Calculated properties

compound; symmetry; theory; result
Be2B2O5; Cm, No. 8; r2SCAN; heat of formation -2.65 eV/atom
Ga4Al2P4S3; Cmc21; r2SCANh; "calculated electronic band gap Eg with SOC included 3.05 eV; energy relative to competing phases 35 meV per atom"
TiLaSbO6; P312, No. 149; r2SCAN+U; "G 57 GPa; Young's modulus of elasticity 151 GPa"
InSBr(100) slab; P21/c, No. 14; r2SCAN; surface energy per unit area 0.02 J/m^2